B2 AlRh in Pm-3m, neutral Al vacancy, 32-atom cell
functional: GGA-PBEsol
average outward displacement of the defect's nearest neighbors: 0.014 Å
greatest distance moved by any host atom: 0.058 Å

CoNiSi4 in P4/mmm, neutral Ni-site vacancy, 24-atom cell
functional: GGA-PBE
average outward displacement of the defect's nearest neighbors: -0.051 Å
greatest distance moved by any host atom: 0.194 Å

In2GaAlN4 in Pm, neutral N vacancy (site 3 of 4), 32-atom cell
functional: GGA-PBE
average outward displacement of the defect's nearest neighbors: 0.000 Å
greatest distance moved by any host atom: 0.272 Å

CHfNZr in P3m1, neutral Hf-site vacancy, 36-atom cell
functional: r²SCAN
average outward displacement of the defect's nearest neighbors: 0.142 Å
greatest distance moved by any host atom: 0.172 Å

In3P2As in P3m1, neutral As vacancy, 24-atom cell
functional: r²SCAN
average outward displacement of the defect's nearest neighbors: -0.164 Å
greatest distance moved by any host atom: 0.320 Å

As2GaIn2Sb in P3m1, neutral antisite As on the Sb sublattice, 24-atom cell
functional: GGA-PBE
average outward displacement of the defect's nearest neighbors: -0.117 Å
greatest distance moved by any host atom: 0.139 Å

GeSi in P1, neutral antisite Ge on the Si sublattice (site 6 of 6), 48-atom cell
functional: r²SCAN
average outward displacement of the defect's nearest neighbors: 0.039 Å
greatest distance moved by any host atom: 0.041 Å

Hf2MoPb2Zr in C2/m, neutral antisite Pb on the Hf sublattice, 36-atom cell
functional: GGA-PBEsol
average outward displacement of the defect's nearest neighbors: 0.064 Å
greatest distance moved by any host atom: 0.121 Å

Ge3N8Si3 in P-6, neutral N-site vacancy (next to 2 Ge and 1 Si), 28-atom cell
functional: GGA-PBE
average outward displacement of the defect's nearest neighbors: 0.130 Å
greatest distance moved by any host atom: 0.815 Å

Mg2Mn2N in P4/mmm, neutral Mn-site vacancy (10-fold site), 30-atom cell
functional: GGA-PBE
remark: not the ground state
average outward displacement of the defect's nearest neighbors: 0.038 Å
greatest distance moved by any host atom: 0.083 Å

Hf7TiC4N4 in Pmm2, neutral N-on-C antisite (next to 4 Hf and 2 Ti), 32-atom cell
functional: GGA-PBE
average outward displacement of the defect's nearest neighbors: 0.013 Å
greatest distance moved by any host atom: 0.033 Å

rock-salt ClCs in Fm-3m, neutral Cl-site vacancy, 32-atom cell
functional: GGA-PBEsol
average outward displacement of the defect's nearest neighbors: 0.033 Å
greatest distance moved by any host atom: 0.033 Å

Sb2SrZn2 in P-3m1, neutral Sr-site vacancy, 30-atom cell
functional: GGA-PBEsol
average outward displacement of the defect's nearest neighbors: -0.108 Å
greatest distance moved by any host atom: 0.110 Å

NbO4V in P21, neutral Nb-site vacancy, 36-atom cell
functional: GGA-PBEsol
average outward displacement of the defect's nearest neighbors: 0.154 Å
greatest distance moved by any host atom: 0.259 Å

C15 HfZn2 in Fd-3m, neutral antisite Zn on the Hf sublattice, 24-atom cell
functional: GGA-PBE
average outward displacement of the defect's nearest neighbors: 0.004 Å
greatest distance moved by any host atom: 0.122 Å

Ga2SeTe3Tl2 in Fmm2, neutral Te-site vacancy (site 2 of 2), 32-atom cell
functional: GGA-PBEsol
average outward displacement of the defect's nearest neighbors: -0.166 Å
greatest distance moved by any host atom: 0.413 Å

HfTiSi4 in Amm2, neutral Si vacancy (site 1 of 4), 30-atom cell
functional: GGA-PBE
average outward displacement of the defect's nearest neighbors: -0.043 Å
greatest distance moved by any host atom: 0.264 Å

Cd3MgSe2Te2 in Pm, neutral Se-site vacancy (next to 4 Cd), 32-atom cell
functional: GGA-PBEsol
average outward displacement of the defect's nearest neighbors: -0.081 Å
greatest distance moved by any host atom: 0.873 Å

AsMo in P63/mmc, neutral As-site vacancy, 32-atom cell
functional: r²SCAN
average outward displacement of the defect's nearest neighbors: 0.039 Å
greatest distance moved by any host atom: 0.109 Å

B2 AuMg in Pm-3m, neutral antisite Au on the Mg sublattice, 32-atom cell
functional: r²SCAN
average outward displacement of the defect's nearest neighbors: 0.074 Å
greatest distance moved by any host atom: 0.074 Å

Mg3O4Zn in C2/m, neutral Mg-site vacancy (site 1 of 2), 32-atom cell
functional: GGA-PBEsol
average outward displacement of the defect's nearest neighbors: 0.155 Å
greatest distance moved by any host atom: 0.192 Å

Cl2IK in P21/c, neutral antisite Cl on the I sublattice (3-fold site), 32-atom cell
functional: GGA-PBEsol
average outward displacement of the defect's nearest neighbors: -0.266 Å
greatest distance moved by any host atom: 0.283 Å

Cd4Zn2SSe5 in P3m1, neutral Se vacancy (site 3 of 5), 36-atom cell
functional: r²SCAN
average outward displacement of the defect's nearest neighbors: -0.359 Å
greatest distance moved by any host atom: 0.595 Å

Mo3Se8W in P-6m2, neutral Mo-site vacancy (site 1 of 2), 36-atom cell
functional: PBE+D3(BJ)
average outward displacement of the defect's nearest neighbors: -0.028 Å
greatest distance moved by any host atom: 0.028 Å

C2Ge2Si3Sn in P3m1, neutral Ge-site vacancy (3-fold site), 32-atom cell
functional: GGA-PBE
average outward displacement of the defect's nearest neighbors: -0.576 Å
greatest distance moved by any host atom: 0.585 Å

HfTi3O8 in P2, neutral Ti vacancy (site 1 of 3), 24-atom cell
functional: GGA-PBEsol
average outward displacement of the defect's nearest neighbors: 0.194 Å
greatest distance moved by any host atom: 0.390 Å

BaO2Sr in C2/m, neutral antisite Ba on the Sr sublattice, under -3.6% of biaxial strain in the (11-20) plane ({110} on the underlying cubic axes), 36-atom cell
functional: GGA-PBEsol
average outward displacement of the defect's nearest neighbors: 0.086 Å
greatest distance moved by any host atom: 0.098 Å

GaIn3Se4 in P3m1, neutral Ga-site vacancy, 32-atom cell
functional: PBE+D3(BJ)
average outward displacement of the defect's nearest neighbors: -0.524 Å
greatest distance moved by any host atom: 1.165 Å

SnGe3 in P63mc, neutral Ge vacancy (next to 1 Ge and 3 Sn), 32-atom cell
functional: GGA-PBEsol
average outward displacement of the defect's nearest neighbors: -0.457 Å
greatest distance moved by any host atom: 0.499 Å

Cd4MgSe5 in Cm, neutral Se-site vacancy (site 1 of 5), 30-atom cell
functional: GGA-PBE
average outward displacement of the defect's nearest neighbors: -0.226 Å
greatest distance moved by any host atom: 0.712 Å

zinc-blende BeSe in F-43m, neutral Se vacancy, 32-atom cell
functional: r²SCAN
average outward displacement of the defect's nearest neighbors: -0.150 Å
greatest distance moved by any host atom: 0.150 Å

In2SeS in P-3m1, neutral S-on-In antisite (next to 1 In and 3 S), 32-atom cell
functional: PBE+D3(BJ)
average outward displacement of the defect's nearest neighbors: 0.029 Å
greatest distance moved by any host atom: 0.680 Å